Computed values

formula	space group	system	functional	remark	heat of formation [eV/atom]	lab value
SrReO3	P63mc	-	DFT-r2SCAN	doubtful: it includes the strain energy of another functional's geometry	-2.04	-
Ge3SiC	R3m	-	PET-OMat-S (machine-learned potential)	-	0.46	-
TaSiC2	P3m1	-	PBE+SOC	doubtful: it includes the strain energy of another functional's geometry	0.02	-
Zn5Hg2CdSe8	Pm	-	PET-OMat-S (machine-learned potential)	-	-0.55	-
CoCa3Ge2O8	C2/c	-	PBE+U	-	-2.60	-
CrNbGe	P3m1	-	DFT (LDA)	-	0.23	-
Hf2Ge3O10	C2/m	-	LAK	doubtful: it includes the strain energy of another functional's geometry	-2.30	-
SbB2N3	Fmm2	-	rev-vdW-DF2	-	-0.21	-
BeGeP2	R3m	-	DFT-PBE	-	-0.21	-
SiGeO4	P-42_1m	-	DFT-PBEsol	doubtful: it includes the strain energy of another functional's geometry	-2.22	-
GeSSe	P3m1	-	DFT-PBE	doubtful: it includes the strain energy of another functional's geometry	-0.13	-
cubic BP	-	-	DFT-PBE	-	-0.42	formation enthalpy = -115.5 kJ/mol (cubic, 298 K)
MoZrSe2Te2	-	atomically thin sheet	MACE-MPA-0 (machine-learned potential)	-	-0.69	-
WTaSe2Te2	P-6m2	-	DFT (LDA)	doubtful: it includes the strain energy of another functional's geometry	-0.46	-
PtRuNa4Sb4	C2/m	-	DFT-r2SCAN	-	-0.34	-
AgW	Pm-3m	-	MACE-MPA-0 (machine-learned potential)	-	1.17	-
TiZrPb2O6	Amm2	-	revPBE	doubtful: it includes the strain energy of another functional's geometry	-2.23	-
Cu2CaSrO4	P4/mmm	-	DFT-PBEsol	doubtful: it includes the strain energy of another functional's geometry	-1.82	-
MoZr3Si4	Pm	-	PET-OMat-S (machine-learned potential)	-	-0.73	-
NbRuN2	P-6	-	MACE-MPA-0 (machine-learned potential)	-	-0.35	-
InS	P63/mmc	started as NiAs type	r2SCAN+rVV10	-	-0.57	InS (Pnnm): formation enthalpy = -33 kcal/mol (298 K)
Co3Ni2Si10	C2/m	-	DFT-r2SCAN	-	-0.43	-
Bi3GaIn2	C222	-	PBE+D3(BJ)	doubtful: it includes the strain energy of another functional's geometry	0.02	-
ZnCsCl3	R-3m	-	DFT-PBEsol	-	-1.56	-